Calculated properties

At the DFT-r2SCAN level, BaSc$_2$As$_2$O (space group P4/mmm) shows an electron occupation of the 5p subshell per barium atom of 6.0, a mean energy of the filled barium 5p states measured from the Fermi level of -13.89 eV, an electron occupation of the 3d subshell per scandium atom of 1.6, a mean energy of the filled scandium 3d states measured from the Fermi level of -3.27 eV, an electron occupation of the 4s subshell per arsenic atom of 1.7 and a mean energy of the filled arsenic 4s states measured from the Fermi level of -10.36 eV.

According to r2SCAN+rVV10, TmScIn$_2$Te$_4$ (space group P2/m) has an electron occupation of the 5s subshell per tellurium atom of 1.7, a mean energy of the filled tellurium 5s states measured from the Fermi level of -12.04 eV, an electron occupation of the 5p subshell per tellurium atom of 4.5 and a mean energy of the filled tellurium 5p states measured from the Fermi level of -3.59 eV.

At the DFT-r2SCAN level, ScHfTi (space group Cmcm) shows an electron occupation of the 3d subshell per scandium atom of 1.9, a mean energy of the filled scandium 3d states measured from the Fermi level of -0.98 eV, an electron occupation of the 5d subshell per hafnium atom of 3.2, a mean energy of the filled hafnium 5d states measured from the Fermi level of -1.38 eV, an electron occupation of the 3d subshell per titanium atom of 2.8 and a mean energy of the filled titanium 3d states measured from the Fermi level of -1.20 eV.

According to DFT-r2SCAN, ScFe2Pt9 (space group P4/mmm) has an electron occupation of the 3d subshell per scandium atom of 1.9, a mean energy of the filled scandium 3d states measured from the Fermi level of -3.20 eV, an electron occupation of the 3d subshell per iron atom of 6.3, a mean energy of the filled iron 3d states measured from the Fermi level of -4.24 eV, an electron occupation of the 5d subshell per platinum atom of 9.0 and a mean energy of the filled platinum 5d states measured from the Fermi level of -3.58 eV.

According to r2SCAN+rVV10, C10H8F3LiN4O (space group P-1) has an electron occupation of the 2p subshell per carbon atom of 2.5, a VBM-referenced center of mass of the occupied C 2p partial DOS of -4.69 eV, an electron occupation of the 2p subshell per oxygen atom of 4.4, a VBM-referenced center of mass of the occupied O 2p partial DOS of -3.16 eV, an electron occupation of the 2p subshell per nitrogen atom of 3.6 and a VBM-referenced center of mass of the occupied N 2p partial DOS of -3.30 eV.

According to DFT-r2SCAN, La$_2$NiRh (space group Fm$\bar{3}$m) has an electron occupation of the 5d subshell per lanthanum atom of 2.2, a mean energy of the filled lanthanum 5d states measured from the Fermi level of -2.39 eV, an electron occupation of the 4f subshell per lanthanum atom of 0.2, a mean energy of the filled lanthanum 4f states measured from the Fermi level of -1.81 eV, an electron occupation of the 3d subshell per nickel atom of 8.9 and a mean energy of the filled nickel 3d states measured from the Fermi level of -1.57 eV.

At the DFT-r2SCAN level, Ba4Pt2Ga3 (space group C2/m) shows an electron occupation of the 4p subshell per gallium atom of 2.6 and a mean energy of the filled gallium 4p states measured from the Fermi level of -2.34 eV.

According to DFT-r2SCAN, CrNi9Sb2 (space group P4/mmm) has an electron occupation of the 3d subshell per chromium atom of 5.0, a mean energy of the filled chromium 3d states measured from the Fermi level of -2.33 eV, an electron occupation of the 3d subshell per nickel atom of 8.9, a mean energy of the filled nickel 3d states measured from the Fermi level of -2.02 eV, an electron occupation of the 5s subshell per antimony atom of 1.6 and a mean energy of the filled antimony 5s states measured from the Fermi level of -11.05 eV.

According to r2SCAN+rVV10, C$_{19}$H$_{15}$N$_3$O$_3$ (space group P$\bar{1}$) has an electron occupation of the 2p subshell per nitrogen atom of 3.2 and a VBM-referenced center of mass of the occupied N 2p partial DOS of -4.84 eV.

At the DFT-r2SCAN level, Ba(NH$_3$)(BH$_4$)$_2$ (space group Pnma) shows an electron occupation of the 5p subshell per barium atom of 6.0, a VBM-referenced center of mass of the occupied Ba 5p partial DOS of -10.35 eV, an electron occupation of the 2p subshell per boron atom of 2.9, a VBM-referenced center of mass of the occupied B 2p partial DOS of -1.04 eV, an electron occupation of the 2p subshell per nitrogen atom of 4.4 and a VBM-referenced center of mass of the occupied N 2p partial DOS of -3.23 eV.

According to DFT-r2SCAN, Ta$_3$CP (space group Cmcm) has an electron occupation of the 5d subshell per tantalum atom of 4.1, a mean energy of the filled tantalum 5d states measured from the Fermi level of -3.71 eV, an electron occupation of the 2p subshell per carbon atom of 3.3, a mean energy of the filled carbon 2p states measured from the Fermi level of -5.08 eV, an electron occupation of the 3p subshell per phosphorus atom of 3.6 and a mean energy of the filled phosphorus 3p states measured from the Fermi level of -5.72 eV.

At the r2SCAN+U level, stringhamite (CaCuSiO$_4$·H$_2$O) shows an electron occupation of the 2p subshell per oxygen atom of 5.2 and a VBM-referenced center of mass of the occupied O 2p partial DOS of -2.93 eV.